{"formula": "Hf0.82Zr0.1La0.08O0.94N0.68 glass", "xc": "r²SCAN+rVV10", "remark": "a learned potential made the glass", "isochoric specific heat capacity from harmonic phonons at 100 K [kJ/(kg K)]": 0.116, "isochoric specific heat capacity from harmonic phonons at 150 K [kJ/(kg K)]": 0.167, "isochoric specific heat capacity from harmonic phonons at 200 K [kJ/(kg K)]": 0.208, "isochoric specific heat capacity from harmonic phonons at 250 K [kJ/(kg K)]": 0.239, "isochoric specific heat capacity from harmonic phonons at room temperature [kJ/(kg K)]": 0.261, "isochoric specific heat capacity from harmonic phonons at 400 K [kJ/(kg K)]": 0.290}
{"formula": "Si0.53B0.47O0.775N0.66 glass", "xc": "r²SCAN+rVV10", "remark": "a learned potential made the glass", "isochoric specific heat capacity from harmonic phonons at 500 K [kJ/(kg K)]": 1.07, "isochoric specific heat capacity from harmonic phonons at 600 K [kJ/(kg K)]": 1.16}
{"formula": "(ZrO2)0.64(HfO2)0.36 glass", "xc": "r²SCAN+rVV10", "remark": "a learned potential made the glass", "isochoric specific heat capacity from harmonic phonons at 500 K [kJ/(kg K)]": 0.433, "isochoric specific heat capacity from harmonic phonons at 600 K [kJ/(kg K)]": 0.447}
{"formula": "Mo36Si17N47 glass", "xc": "r²SCAN", "remark": "a learned potential made the glass", "isochoric specific heat capacity from harmonic phonons at 500 K [kJ/(kg K)]": 0.470, "isochoric specific heat capacity from harmonic phonons at 600 K [kJ/(kg K)]": 0.490}
{"formula": "(SiO2)0.684(Al2O3)0.184(B2O3)0.132 glass", "xc": "r²SCAN+rVV10", "remark": "a learned potential made the glass", "isochoric specific heat capacity from harmonic phonons at 500 K [kJ/(kg K)]": 1.02, "isochoric specific heat capacity from harmonic phonons at 600 K [kJ/(kg K)]": 1.09}
{"formula": "amorphous Si91Sr9 oxynitride with 60% N", "xc": "r²SCAN+rVV10", "remark": "a learned potential made the glass", "isochoric specific heat capacity from harmonic phonons at 500 K [kJ/(kg K)]": 0.873, "isochoric specific heat capacity from harmonic phonons at 600 K [kJ/(kg K)]": 0.934}
{"formula": "(Al2O3)0.463(SiO2)0.374(K2O)0.163 glass", "xc": "r²SCAN+rVV10", "remark": "a learned potential made the glass; the cells have voids", "isochoric specific heat capacity from harmonic phonons at 500 K [kJ/(kg K)]": 0.956, "isochoric specific heat capacity from harmonic phonons at 600 K [kJ/(kg K)]": 1.01}
{"formula": "Hf0.36Al0.35Zr0.29O0.951N0.583 glass", "xc": "r²SCAN+rVV10", "remark": "a learned potential made the glass", "isochoric specific heat capacity from harmonic phonons at 100 K [kJ/(kg K)]": 0.139, "isochoric specific heat capacity from harmonic phonons at 150 K [kJ/(kg K)]": 0.217, "isochoric specific heat capacity from harmonic phonons at 200 K [kJ/(kg K)]": 0.281, "isochoric specific heat capacity from harmonic phonons at 250 K [kJ/(kg K)]": 0.331, "isochoric specific heat capacity from harmonic phonons at room temperature [kJ/(kg K)]": 0.369, "isochoric specific heat capacity from harmonic phonons at 400 K [kJ/(kg K)]": 0.418}